DFT results

When AuTi2HfC (P4/mmm) is calculated with r2SCAN meta-GGA (remark: metallic, and in good metals electrons carry most of the heat), the B/G is 1.52, the longitudinal speed of sound is 5.71 km s⁻¹, the shear wave velocity is 3.38 km s⁻¹, the average sound velocity is 3.74 km s⁻¹, the Debye characteristic temperature is 447 K and the minimum phonon thermal conductivity is 1.1 W/mK.

We ran r2SCAN+U on Sr2LaNpO6 (P21/c) and found that its net magnetization is 0.00 μB per atom.